| compound | symmetry | case | method | remark | result |
|---|---|---|---|---|---|
| SnTi2Te6 | P-31m | - | HISS | - | density of states within about 0.2 eV of the Fermi energy 0.343 states/eV per atom |
| Ti<sub>2</sub>Nb<sub>2</sub>Ru | R-3m, No. 166 | - | r2SCAN | - | a-axis lattice constant 4.607 angstrom; cell parameter along the c axis 13.41 angstrom; density ρ 7.736 g/cc; average distance from each atom to its closest neighbor 2.586 angstrom |
| Na<sub>5</sub>Li<sub>3</sub>S<sub>4</sub> | Pm, No. 6 | - | HSE06 | - | density ρ 1.931 g/cc; average distance from each atom to its closest neighbor 2.564 angstrom; a-axis lattice constant 6.838 angstrom; lattice constant b 4.155 angstrom; cell parameter along the c axis 8.023 angstrom; angle between the a and c axes of the conventional cell 95.26 ° |
| KNaMg2Si4O10F2 | C2/m | -1.5% uniaxial strain along [100] | r2SCAN | - | a-axis lattice constant 5.212 angstrom; lattice constant b 9.128 angstrom; cell parameter along the c axis 10.25 angstrom; density ρ 2.920 g/cc; average distance from each atom to its closest neighbor 1.788 angstrom; shortest bond length from Si to its first coordination sphere 1.584 angstrom |
| Zr<sub>3</sub>AgZn<sub>2</sub> | P4/mmm, No. 123 | -0.8% biaxial strain in the (001) plane | HSE06 | - | calculated energy gap 0.00 eV |
| InAlB<sub>2</sub>P<sub>4</sub> | Pmm2, No. 25 | at 2.5 GPa | HSE06 | - | calculated lowest direct bandgap 1.056 eV |
| CsRb<sub>4</sub>Cl<sub>5</sub> | Immm, No. 71 | - | PBEsol | doubtful | directional harmonic mean hole mass ⟨1/m<sub>h</sub>*⟩⁻¹ 1.485 m_e |
| CdSnZn2Te4 | I-4 | -0.75% uniaxial strain along [001] | PBEsol | - | cell volume per atom 33.1 A^3/atom |
| Mo<sub>5</sub>S<sub>2</sub>Se<sub>6</sub>Te<sub>2</sub> | P3m1, No. 156 | - | vdW-DF3-opt1 | - | enthalpy of formation -0.45 eV per atom |
| MgZnSn2O6 | Imm2 | - | HSE06 | - | mean Mg–neighbor distance (5 nearest neighbors) 2.057 angstrom |
| CuNi2AuN | P4/mmm | - | r2SCAN | - | enthalpy of formation -0.02 eV per atom |
| Cd<sub>4</sub>Pb<sub>2</sub>SSe<sub>5</sub> | P3m1, No. 156 | on the lattice of Cd4Hg2SSe5 | HSE06 | - | calculated lowest direct bandgap 1.925 eV |